At the HSE06 on r²SCAN geometries level, an O atom (bonded to 1 In, 2 Ga and 1 Zn; 2.98 Å from the defect) at interstitial H (charge -1; as a hydroxyl; nearest metals Ga at 2.3 Å, Ga at 2.6 Å, In at 2.9 Å, Ga at 2.9 Å and Zn at 3.0 Å) in InGaZnO$_{4}$ quenched into the amorphous state at 270 K ps⁻¹ (remark: such values missed their lab check; a learned potential made the glass; metals trap two of the electrons, and in HSE06 such forms are almost never as stable as charge +1; includes a lasting rearrangement of the glass) shows a ¹⁷O C_Q of 2.43 MHz.